Computed values

Compound & Symmetry & Method & Shortest bond length from K to its first coordination sphere [angstrom] & Longest K bond length in the first coordination shell [angstrom] \\
\hline
KNaPuCl6 & Cm & GGA-PBEsol & 3.004 & 3.166 \\
Na$_4$K$_2$I$_5$Cl & C2/m, no. 12 & HSE & 3.090 & 3.486 \\